Computed values

formula; symmetry; functional; remark; result
Er2K3SbTe6; #12; HSE06; 4f levels left out; "theoretical direct gap E_g^dir 2.61 eV; theoretical band gap in the presence of spin-orbit coupling 2.32 eV; theoretical E_g^dir (with SOC) 2.39 eV"
Fe2O6Pt; #58; HSE06; -; theoretical direct gap E_g^dir 0.62 eV
AgNi2S3; #164; HSE06; -; "theoretical direct gap E_g^dir 0.56 eV; theoretical band gap in the presence of spin-orbit coupling 0.28 eV; theoretical E_g^dir (with SOC) 0.56 eV"
AtCs2O6Rb3; #12; HSE06; -; "theoretical direct gap E_g^dir 2.61 eV; theoretical band gap in the presence of spin-orbit coupling 2.65 eV; theoretical E_g^dir (with SOC) 2.65 eV"
orthopyroxene zinc metasilicate; -; HSE06; -; "theoretical direct gap E_g^dir 5.54 eV; theoretical band gap in the presence of spin-orbit coupling 5.54 eV"
Tl3ScS3; P21/m; HSE06; -; "theoretical direct gap E_g^dir 2.05 eV; theoretical band gap in the presence of spin-orbit coupling 1.07 eV; theoretical E_g^dir (with SOC) 1.86 eV"
ErKO2; #166; GW (G0W0 from r2SCAN); 4f levels left out; "theoretical direct gap E_g^dir 6.45 eV; QP renormalization factor Z_VBM 0.78; quasiparticle weight at the conduction band minimum 0.85"
Cl6LiTi2; #12; HSE06; -; theoretical direct gap E_g^dir 1.21 eV
Bi2CaO10P2; #43; r2SCAN; -; "theoretical direct gap E_g^dir 2.19 eV; theoretical band gap in the presence of spin-orbit coupling 1.77 eV"
AgScSe2; #8; HSE06; -; "theoretical direct gap E_g^dir 2.19 eV; theoretical band gap in the presence of spin-orbit coupling 1.31 eV"
K3Li(SeO4)2; P-3m1; r2SCAN; -; theoretical direct gap E_g^dir 4.70 eV
N3NbSr2; #15; GW (G0W0 from r2SCAN); -; "theoretical direct gap E_g^dir 3.65 eV; QP renormalization factor Z_VBM 0.75; quasiparticle weight at the conduction band minimum 0.80; theoretical band gap in the presence of spin-orbit coupling 3.59 eV; theoretical E_g^dir (with SOC) 3.64 eV"
F6NaV; #12; HSE06; -; "theoretical direct gap E_g^dir 5.11 eV; theoretical band gap in the presence of spin-orbit coupling 5.11 eV"
AcCe2CuN4; #63; HSE06; -; "theoretical direct gap E_g^dir 1.80 eV; theoretical band gap in the presence of spin-orbit coupling 1.78 eV; theoretical E_g^dir (with SOC) 1.78 eV"
Al3NdO7Sr; #35; HSE06; 4f levels left out; theoretical direct gap E_g^dir 6.22 eV
C16H14N2O; #11; HSE06; -; "theoretical direct gap E_g^dir 2.41 eV; theoretical band gap in the presence of spin-orbit coupling 2.42 eV"